[HSE06+D3(BJ)] Mo2ReSSe5 (Cm), -2.4% biaxial strain in the (001) plane, other dimensions held: DOS within ~0.2 eV of EF = 0.260 states/eV per atom, strain energy Es = 15.78 meV per atom, mean biaxial stress (tension positive) = -6.321 GPa
[HSE] Sc3Zn2Ga (P-3m1), +1.6% biaxial strain in the (0001) plane, other dimensions held: DOS within ~0.2 eV of EF = 0.511 states/eV per atom, strain energy Es = 6.469 meV per atom, mean biaxial stress (tension positive) = 3.202 GPa
[GGA-PBEsol] Ru3Al5 (P4mm): C33 = 192.5 GPa, C44 = 74.14 GPa, polycrystalline Poisson's ratio ν (Hill average) = 0.252, longitudinal wave speed cL in a polycrystal = 6.244 km/s, transverse elastic wave velocity in the polycrystal = 3.596 km/s, Debye temperature derived from elastic moduli = 486.0 K
[HSE] BaO6SnW (P312): theoretical band gap Eg = 3.92 eV
[optPBE-vdW] AlLi2Pd (F-43m), lattice fixed to that of Li2AgAl: DOS within ~0.2 eV of EF = 0.408 states/eV per atom, ⟨vF⟩ = 7.950 10⁵ m/s, unscreened plasma energy averaged over polarisation directions = 6.865 eV, direction-averaged ρλ = 9.049 10⁻¹⁶ Ω m²
[HSE] PtB (P63/mmc): heat of formation = 0.01 eV/atom
[HSE12] ordered Ta1.5Nb0.5W (P4/mmm) (remark: without LO-TO splitting): ω_max(Γ) = 206 cm⁻¹
[rVV10] S3Se3SnW2 (Cm), biaxial ε∥ = -0.8%, (001) plane: lowest Γ-point phonon frequency excluding acoustic modes (imaginary reported as negative) = 43.51 cm⁻¹
[HSE] AlGaIn2Se6 (P1): heat of formation = -0.75 eV/atom
[TPSS] CSi11 (P-4m2): DOS within ~0.4 eV of EF = 0.053 states/eV per atom
[HISS+SOC] AsTe2Y3 (P-3m1), biaxial ε∥ = +1.5%, (0001) plane: volume = 27.8 Å3/atom
[vdW-DF3-opt2] CuRhZr4 (P4/mmm): volume = 19.1 Å3/atom